{"compound": "monoclinic BaMn(PO₄)₂", "space_group": "C2/m", "system": "300 K", "method": "r2SCAN+U", "frequency below which heat is carried in 100 nm grains (50%) [cm-1]": 130, "frequency below which heat is carried in 100 nm grains (90%) [cm-1]": 402}
{"compound": "wurtzite CdSe", "space_group": "P6₃mc", "method": "r2SCAN+rVV10", "thermal expansion at 300 K (a) [ppm/K]": 3.5, "thermal expansion at 300 K (b) [ppm/K]": 3.5, "thermal expansion at 300 K (c) [ppm/K]": 2.6, "experimental value": "linear thermal expansion coefficient = 4.4 10⁻⁶/K (wurtzite, in the basal plane, 300 K), linear thermal expansion coefficient = 2.9 10⁻⁶/K (hexagonal, along c)"}
{"compound": "CdZnSi2As4", "space_group": "I-4", "method": "hybrid DFT (HSE06)", "electronic permittivity": 10.5, "refractive index": 3.24, "birefringence": 0.013, "reflectance below the gap": 0.279, "electronic polarisability [Å³ per formula unit]": 32.9}
{"compound": "graftonite Fe₃(PO₄)₂", "method": "r2SCAN+U and HSE06", "static dielectric constant": 10.5}
{"compound": "Pd5InSe", "space_group": "P4/mmm", "method": "DFT (r2SCAN)", "plasma energy [eV]": 3.4, "root mean square Fermi speed [×10⁶ m/s]": 0.38, "states of both spins at Fermi level [per eV per atom]": 0.52, "electron phonon coupling lambda": 0.35, "transport electron phonon coupling": 0.35, "phonon energy below which half of the transport coupling lies [meV]": 13}
{"compound": "γ-P3N5", "space_group": "Imm2", "system": "at 600 K", "method": "DFT (r2SCAN)", "median free path (heat carriers) [nm]": 31, "median speed (heat carriers) [km/s]": 6.1, "median lifetime (heat carriers) [ps]": 3.6}
{"compound": "MgCd4O5", "space_group": "I4/m", "system": "electrons", "method": "HSE06+SOC", "highest power factor over relaxation time (300 K) [×10¹⁰ W/(m K² s)]": 1.8, "highest power factor over relaxation time (600 K) [×10¹⁰ W/(m K² s)]": 5.1, "highest power factor over relaxation time (900 K) [×10¹⁰ W/(m K² s)]": 9.2}
{"compound": "orthorhombic Zn₂PdO₄", "space_group": "Imma", "method": "hybrid DFT (HSE06)", "electronic permittivity": 5.49, "refractive index": 2.34, "birefringence": 0.417, "reflectance below the gap": 0.161, "electronic polarisability [Å³ per formula unit]": 11.0}
{"compound": "orthorhombic AgGaSeS", "space_group": "I2₁2₁2₁", "method": "DFT (r2SCAN)", "remark": "signs depend on the cell's orientation", "electrons' part of the Pockels coefficient (r41) [pm/V]": 2.10, "electrons' part of the Pockels coefficient (r63) [pm/V]": 2.07, "electrons' part of the Pockels coefficient (r52) [pm/V]": 2.16}
{"compound": "monoclinic C₈H₄KNO₂", "space_group": "P2₁/c", "method": "r2SCAN+rVV10", "vibrational free energy (50 K) [meV/atom]": 179, "vibrational free energy (100 K) [meV/atom]": 177, "vibrational free energy (200 K) [meV/atom]": 171, "vibrational free energy (298 K) [meV/atom]": 160, "vibrational free energy (600 K) [meV/atom]": 107, "vibrational free energy (1000 K) [meV/atom]": -4}
{"compound": "trigonal ZrSeS", "space_group": "P3m1", "method": "r2SCAN+rVV10", "volume [Å³/atom]": 24.2}
{"compound": "orthorhombic MgPt₃O₆", "space_group": "Cmmm", "method": "DFT (r2SCAN)", "mean phonon frequency (Mg) [cm-1]": 240, "mean phonon frequency (Pt) [cm-1]": 193, "mean phonon frequency (O) [cm-1]": 533}
{"compound": "orthorhombic BaCaMgAsP", "space_group": "Cmc2₁", "method": "r2SCAN and r2SCAN+rVV10", "static dielectric constant": 16.1}
{"compound": "monoclinic LaMgMnSnO₆", "space_group": "Pc", "method": "r2SCAN+U and HSE06", "largest shear thickness coupling k2 [%]": 6.9, "largest clamped film e31f [C/m²]": 1.28, "largest harvesting figure [GPa]": 9.4}
{"compound": "1T-HfS2", "space_group": "P-3m1", "system": "holes", "method": "r2SCAN+SOC", "remark": "The undoped crystal's own electrons and holes change the coefficient by 10 μV/K or more up to 10¹⁸ per cm³ at 900 K, and the second set's often at heavier doping and lower temperature too. Those values hang on the gap, and on giving electrons and holes the same relaxation time. r2SCAN usually makes a gap too narrow. HSE06 gives these bands a gap of 1.84 eV", "Seebeck coefficient at 900 K (doping 1e+18 per cm³) [μV/K]": 686, "Seebeck coefficient at 900 K (doping 1e+19 per cm³) [μV/K]": 504, "Seebeck coefficient at 900 K (doping 1e+20 per cm³) [μV/K]": 308, "Seebeck coefficient at 900 K (doping 1e+21 per cm³) [μV/K]": 136}
{"compound": "HoPtBi", "space_group": "F-43m", "system": "electrons", "method": "hybrid DFT (HSE06)", "Seebeck coefficient at 600 K (doping 1e+18 per cm³) [μV/K]": 38, "Seebeck coefficient at 600 K (doping 1e+19 per cm³) [μV/K]": -25, "Seebeck coefficient at 600 K (doping 1e+20 per cm³) [μV/K]": -90}